Calculated properties

Task: estimate the PBEsol on rescaled r2SCAN geometries result for a free-standing 1.06 nm thick (100) film of TiN [Fm-3m] (5 atomic layers, with 5.6 N atoms/nm² adsorbed in an ordered layer on the top face) (remark: not checked against measurements).
Answer: adsorption energy per N atom (against ½ N2, negative if bound, without zero-point energy) 1.11 eV

Task: estimate the r²SCAN result for a substrate-free layer, 1.75 nm thick, parallel to the (100) plane of CoSi [#198] (32 atomic layers, both surfaces ending in Co/Si, truncated 0.87 Å above the next Co/Si layer, ordered top-side N adsorbate layer, 5.2 × 10¹⁴ atoms/cm²) (remark: not checked against measurements; magnetic here, unlike the bulk, perhaps spuriously).
Answer: adsorption energy per N atom (against ½ N2, negative if bound, without zero-point energy) -0.02 eV